DFT results

When interstitial N in wurtzite GaN (P63mc) (in its lowest form at each charge) is calculated with HSE06 (remark: not checked against measurements), the hydrostatic strain-induced shift in formation energy for charge state q = 0 at ΔV/V = -1.5% is 228 meV, the hydrostatic strain-induced shift in formation energy for charge state q = 0 at ΔV/V = +1.5% is -221 meV, the E_form(ε_biax = -2%) − E_form(ε_biax = 0), (001) plane, q = 0 is 552 meV, the E_form(ε_biax = +2%) − E_form(ε_biax = 0), (001) plane, q = 0 is -566 meV, the strain-induced shift in formation energy for the lowest-energy defect orientation, uniaxial stress along [100], -1% strain, q = 0 is 31 meV and the strain-induced shift in formation energy for the lowest-energy defect orientation, uniaxial stress along [100], +1% strain, q = 0 is -136 meV. We ran HSE06 on an O–C defect pair (OAs–CAs) in aluminum arsenide (global-minimum configuration found for each charge state) (remark: not checked against measurements) and found that its hydrostatic strain-induced shift in formation energy for charge state q = 0 at ΔV/V = -1.5% is -351 meV, its hydrostatic strain-induced shift in formation energy for charge state q = 0 at ΔV/V = +1.5% is 335 meV, its E_f(ε) − E_f(0) for charge state q = 0, biaxial strain ε = -2% in the (001) plane, most favorable orientation is -552 meV, its E_f(ε) − E_f(0) for charge state q = 0, biaxial strain ε = +2% in the (001) plane, most favorable orientation is 374 meV, its strain-induced shift in formation energy for the lowest-energy defect orientation, uniaxial stress along [110], -1% strain, q = 0 is -172 meV and its strain-induced shift in formation energy for the lowest-energy defect orientation, uniaxial stress along [110], +1% strain, q = 0 is 31 meV. We ran HSE06 on a Fe substitutional on Si (FeSi) in 4H-silicon carbide (global-minimum configuration found for each charge state) (remark: the spin is unsure; not checked against measurements) and found that its ΔE_f (q = +1, E_F = E_VBM) at a hydrostatic volume change ΔV/V_0 = -1.5% is 46 meV, its ΔE_f (q = +1, E_F = E_VBM) at a hydrostatic volume change ΔV/V_0 = +1.5% is -48 meV, its change in defect formation energy at -2% biaxial strain in the (001) plane for charge state +1, with the Fermi level at the VBM is 20 meV, its change in defect formation energy at +2% biaxial strain in the (001) plane for charge state +1, with the Fermi level at the VBM is 76 meV, its change in defect formation energy at -1% strain under uniaxial stress along [100] for charge state +1, most favorable orientation, Fermi level at the VBM is 57 meV and its change in defect formation energy at +1% strain under uniaxial stress along [100] for charge state +1, most favorable orientation, Fermi level at the VBM is 34 meV. We ran HSE06 on Sb on C's site in C (Fd-3m) (in its lowest form at each charge) and found that its hydrostatic strain-induced shift in formation energy for charge state q = 0 at ΔV/V = -1.5% is 776 meV, its hydrostatic strain-induced shift in formation energy for charge state q = 0 at ΔV/V = +1.5% is -757 meV, its E_f(ε) − E_f(0) for charge state q = 0, biaxial strain ε = -2% in the (001) plane, most favorable orientation is 1723 meV, its E_f(ε) − E_f(0) for charge state q = 0, biaxial strain ε = +2% in the (001) plane, most favorable orientation is -2034 meV and its strain-induced shift in formation energy for the lowest-energy defect orientation, uniaxial stress along [110], -1% strain, q = 0 is 381 meV. We ran GGA-PBEsol on a Nb substitutional on Ti (NbTi) in C54 titanium disilicide (remark: not checked against measurements) and found that its hydrostatic strain-induced shift in formation energy at ΔV/V = -1.5% is 26 meV, its hydrostatic strain-induced shift in formation energy at ΔV/V = +1.5% is -23 meV, its change in defect formation energy at -2% biaxial strain in the (001) plane is 67 meV, its change in defect formation energy at +2% biaxial strain in the (001) plane is -49 meV, its ΔE^f (σ ∥ [100], ε = -1%) is 17 meV and its ΔE^f (σ ∥ [100], ε = +1%) is -15 meV. When a Pb substitutional on Hf (PbHf) in monoclinic hafnium oxide (P21/c) (global-minimum configuration found for each charge state) is calculated with HSE06 (remark: not checked against measurements), the ΔE_f (q = -2, E_F = E_VBM) at a hydrostatic volume change ΔV/V_0 = -1.5% is 331 meV, the ΔE_f (q = -2, E_F = E_VBM) at a hydrostatic volume change ΔV/V_0 = +1.5% is -325 meV, the change in defect formation energy at -2% biaxial strain in the (001) plane for charge state -2, with the Fermi level at the VBM is 716 meV, the change in defect formation energy at +2% biaxial strain in the (001) plane for charge state -2, with the Fermi level at the VBM is -677 meV, the ΔE^f (q = -2, E_F = E_v, σ ∥ [100], ε = -1%) is 168 meV and the ΔE^f (q = -2, E_F = E_v, σ ∥ [100], ε = +1%) is -177 meV. We ran HSE06 on a vacancy–Sn defect pair (VZn–SnIn) in IGZO (P2/m) (cation-ordered structure, lowest-energy configuration for each charge state) (remark: not checked against measurements) and found that its ΔE_f (q = -1, E_F = E_VBM) at a hydrostatic volume change ΔV/V_0 = -1.5% is -59 meV, its ΔE_f (q = -1, E_F = E_VBM) at a hydrostatic volume change ΔV/V_0 = +1.5% is 34 meV, its change in defect formation energy at -2% biaxial strain in the (001) plane for charge state -1, with the Fermi level at the VBM is 50 meV, its change in defect formation energy at +2% biaxial strain in the (001) plane for charge state -1, with the Fermi level at the VBM is -86 meV, its ΔE^f (q = -1, E_F = E_v, σ ∥ [100], ε = -1%) is 9 meV and its ΔE^f (q = -1, E_F = E_v, σ ∥ [100], ε = +1%) is -10 meV. We ran HSE06 on a Se substitutional on O (SeO) in alpha-quartz silica (P3221) (global-minimum configuration found for each charge state) (remark: not checked against measurements) and found that its hydrostatic strain-induced shift in formation energy for charge state q = 0 at ΔV/V = -1.5% is 94 meV, its hydrostatic strain-induced shift in formation energy for charge state q = 0 at ΔV/V = +1.5% is -88 meV, its E_form(ε_biax = -2%) − E_form(ε_biax = 0), (001) plane, q = 0 is 247 meV, its E_form(ε_biax = +2%) − E_form(ε_biax = 0), (001) plane, q = 0 is -218 meV, its strain-induced shift in formation energy for the lowest-energy defect orientation, uniaxial stress along [100], -1% strain, q = 0 is 39 meV and its strain-induced shift in formation energy for the lowest-energy defect orientation, uniaxial stress along [100], +1% strain, q = 0 is -88 meV. We ran HSE06 on Pd on Ga's site in beta-Ga2O3 (C2/m) (in its lowest form at each charge) (remark: not checked against measurements) and found that its ΔE_f (q = +1, E_F = E_VBM) at a hydrostatic volume change ΔV/V_0 = -1.5% is 21 meV, its ΔE_f (q = +1, E_F = E_VBM) at a hydrostatic volume change ΔV/V_0 = +1.5% is -21 meV, its change in defect formation energy at -2% biaxial strain in the (001) plane for charge state +1, with the Fermi level at the VBM is 28 meV, its change in defect formation energy at +2% biaxial strain in the (001) plane for charge state +1, with the Fermi level at the VBM is 57 meV, its ΔE^f (q = +1, E_F = E_v, σ ∥ [100], ε = -1%) is -7 meV and its ΔE^f (q = +1, E_F = E_v, σ ∥ [100], ε = +1%) is 9 meV. When a H–C defect pair (H_{i}–C_{Si}) in zinc blende Si0.5Ge0.5 (ordered alloy, ground-state structure in each charge state) is calculated with HSE06 (remark: not checked against measurements), the hydrostatic strain-induced shift in formation energy for charge state q = 0 at ΔV/V = -1.5% is -64 meV, the hydrostatic strain-induced shift in formation energy for charge state q = 0 at ΔV/V = +1.5% is 59 meV, the E_f(ε) − E_f(0) for charge state q = 0, biaxial strain ε = -2% in the (001) plane, most favorable orientation is -132 meV, the E_f(ε) − E_f(0) for charge state q = 0, biaxial strain ε = +2% in the (001) plane, most favorable orientation is 84 meV, the strain-induced shift in formation energy for the lowest-energy defect orientation, uniaxial stress along [110], -1% strain, q = 0 is -79 meV and the strain-induced shift in formation energy for the lowest-energy defect orientation, uniaxial stress along [110], +1% strain, q = 0 is -32 meV. When Mn on Ge's site in rutile GeO2 (P42/mnm) (in its lowest form at each charge) is calculated with HSE06 (remark: the supercell may bias an open shell's anisotropy; not checked against measurements), the ΔE_f (q = -1, E_F = E_VBM) at a hydrostatic volume change ΔV/V_0 = -1.5% is 136 meV, the ΔE_f (q = -1, E_F = E_VBM) at a hydrostatic volume change ΔV/V_0 = +1.5% is -132 meV, the change in defect formation energy at -2% biaxial strain in the (001) plane for charge state -1, with the Fermi level at the VBM is 327 meV, the change in defect formation energy at +2% biaxial strain in the (001) plane for charge state -1, with the Fermi level at the VBM is -269 meV, the ΔE^f (q = -1, E_F = E_v, σ ∥ [100], ε = -1%) is 46 meV and the ΔE^f (q = -1, E_F = E_v, σ ∥ [100], ε = +1%) is -36 meV. We ran HSE06 on a C interstitial (C_{i}) in beta-silicon nitride (global-minimum configuration found for each charge state) (remark: not checked against measurements) and found that its ΔE_f (q = -2, E_F = E_VBM) at a hydrostatic volume change ΔV/V_0 = -1.5% is 185 meV, its ΔE_f (q = -2, E_F = E_VBM) at a hydrostatic volume change ΔV/V_0 = +1.5% is -190 meV, its change in defect formation energy at -2% biaxial strain in the (001) plane for charge state -2, with the Fermi level at the VBM is 168 meV, its change in defect formation energy at +2% biaxial strain in the (001) plane for charge state -2, with the Fermi level at the VBM is -212 meV, its change in defect formation energy at -1% strain under uniaxial stress along [100] for charge state -2, most favorable orientation, Fermi level at the VBM is -86 meV and its change in defect formation energy at +1% strain under uniaxial stress along [100] for charge state -2, most favorable orientation, Fermi level at the VBM is -184 meV. When Tc on a lattice site (TcSi) in silicon (global-minimum configuration found for each charge state) is calculated with HSE06, the ΔE_f (q = -1, E_F = E_VBM) at a hydrostatic volume change ΔV/V_0 = -1.5% is -4 meV, the ΔE_f (q = -1, E_F = E_VBM) at a hydrostatic volume change ΔV/V_0 = +1.5% is 3 meV, the formation energy shift for q = -1 at E_F = E_V under -2% in-plane biaxial strain on (001), energetically preferred orientation is -115 meV, the formation energy shift for q = -1 at E_F = E_V under +2% in-plane biaxial strain on (001), energetically preferred orientation is -171 meV, the change in defect formation energy at -1% strain under uniaxial stress along [110] for charge state -1, most favorable orientation, Fermi level at the VBM is -77 meV and the change in defect formation energy at +1% strain under uniaxial stress along [110] for charge state -1, most favorable orientation, Fermi level at the VBM is -40 meV. When a Ge substitutional on La (GeLa) in A-type lanthanum oxide (global-minimum configuration found for each charge state) is calculated with HSE06 (remark: not checked against measurements), the ΔE_f (q = -3, E_F = E_VBM) at a hydrostatic volume change ΔV/V_0 = -1.5% is 164 meV, the ΔE_f (q = -3, E_F = E_VBM) at a hydrostatic volume change ΔV/V_0 = +1.5% is -189 meV, the change in defect formation energy at -2% biaxial strain in the (001) plane for charge state -3, with the Fermi level at the VBM is 474 meV, the change in defect formation energy at +2% biaxial strain in the (001) plane for charge state -3, with the Fermi level at the VBM is -956 meV, the change in defect formation energy at -1% strain under uniaxial stress along [100] for charge state -3, most favorable orientation, Fermi level at the VBM is -84 meV and the change in defect formation energy at +1% strain under uniaxial stress along [100] for charge state -3, most favorable orientation, Fermi level at the VBM is -127 meV. When a Cu substitutional on Hf (CuHf) in hafnium silicate (I41/amd) (global-minimum configuration found for each charge state) is calculated with HSE06 (remark: the supercell may bias an open shell's anisotropy; not checked against measurements), the ΔE_f (q = -2, E_F = E_VBM) at a hydrostatic volume change ΔV/V_0 = -1.5% is 10 meV, the ΔE_f (q = -2, E_F = E_VBM) at a hydrostatic volume change ΔV/V_0 = +1.5% is -34 meV, the change in defect formation energy at -2% biaxial strain in the (001) plane for charge state -2, with the Fermi level at the VBM is -237 meV, the change in defect formation energy at +2% biaxial strain in the (001) plane for charge state -2, with the Fermi level at the VBM is 68 meV, the change in defect formation energy at -1% strain under uniaxial stress along [100] for charge state -2, most favorable orientation, Fermi level at the VBM is -59 meV and the change in defect formation energy at +1% strain under uniaxial stress along [100] for charge state -2, most favorable orientation, Fermi level at the VBM is 10 meV. We ran HSE06 on a vacant O site (VO) in sapphire (alumina) (global-minimum configuration found for each charge state) (remark: the supercell may bias an open shell's anisotropy; not checked against measurements) and found that its ΔE_f (q = +1, E_F = E_VBM) at a hydrostatic volume change ΔV/V_0 = -1.5% is 17 meV, its ΔE_f (q = +1, E_F = E_VBM) at a hydrostatic volume change ΔV/V_0 = +1.5% is -23 meV, its change in defect formation energy at -2% biaxial strain in the (001) plane for charge state +1, with the Fermi level at the VBM is 73 meV, its change in defect formation energy at +2% biaxial strain in the (001) plane for charge state +1, with the Fermi level at the VBM is 87 meV, its change in defect formation energy at -1% strain under uniaxial stress along [100] for charge state +1, most favorable orientation, Fermi level at the VBM is 10 meV and its change in defect formation energy at +1% strain under uniaxial stress along [100] for charge state +1, most favorable orientation, Fermi level at the VBM is 5 meV.